{"compound": "monoclinic magnesium perchlorate", "space_group": "P21/c", "method": "DFT (r2SCAN)", "Mg-projected mean phonon frequency [cm^-1]": 292, "Cl-projected mean phonon frequency [cm^-1]": 671, "O-projected mean phonon frequency [cm^-1]": 503}
{"compound": "B3 beryllium sulfide", "method": "DFT (r2SCAN)", "Be-projected mean phonon frequency [cm^-1]": 512, "S-projected mean phonon frequency [cm^-1]": 300}